Within HSE06, Cs$_4$SnTe$_2$Se in Cm, #8 is found to have a calculated energy band gap of 2.57 eV.

Within r2SCAN+rVV10, alpha-CrO$_2$H in R$\bar{3}$m, #166 is found to have a calculated energy band gap of 2.83 eV. As measured, CrO2H (phase not stated) has an optical gap of 3.0 eV (n-type inner layer of passive film on Cr, pH 8.5 buffer, photocurrent spectroscopy).

Within r2SCAN, Li$_5$S$_3$ in I4/mmm, #139 is found to have a calculated energy band gap of 2.30 eV.

AlThTaO$_6$ in Cm, #8 was studied in HSE06, where its calculated energy band gap equals 5.37 eV.